First-principles data

MgGaAlTe<sub>2</sub>Se<sub>2</sub> [P1], holes in the valence band / r2SCAN + SOC / Seebeck coefficient at 300 K (doping 1e+18 per cm³): 613 μV/K / Seebeck coefficient at 300 K (doping 1e+19 per cm³): 416 μV/K / Seebeck coefficient at 300 K (doping 1e+20 per cm³): 225 μV/K / Seebeck coefficient at 300 K (doping 1e+21 per cm³): 79 μV/K
Tb<sub>2</sub>SnS<sub>5</sub> (terbium tin sulfide) [Pbam], at 600 kelvin / r²SCAN / cubic forces at classical thermal displacements percent of harmonic: 24 / four phonon percent of heat carrying phonons scattering: 9 / tunnelling percent of conductivity: 14
MnAl2Te4 [I-4], at 600 K / r2SCAN+rVV10 / frequency below which heat is carried in 100 nm grains (50%): 38 cm-1 / frequency below which heat is carried in 100 nm grains (90%): 78 cm-1
sulvanite-type Cu<sub>3</sub>VTe<sub>4</sub> / HSE06 + SOC / undoped carriers of each sign (600 K): 8.7e+15 per cm³ / undoped carriers of each sign (900 K): 4.9e+17 per cm³
MnP<sub>4</sub>O<sub>11</sub> [P2<sub>1</sub>/c] / r2SCAN+U / net magnetic moment: 0.31 μB/atom
fluorite-type PtAl2 [Fm-3m] / r²SCAN / strongest Raman line: 298 cm-1
Y<sub>3</sub>NiAlS<sub>7</sub> (yttrium nickel aluminum sulfide) [P6<sub>3</sub>] / r²SCAN / formation energy: -1.85 eV/atom
NdVO<sub>4</sub> (neodymium vanadium oxide) [I4<sub>1</sub>/amd] / r²SCAN (remark: 4f levels left out) / energy above hull: 0.0 meV/atom / density: 4.93 g/cm³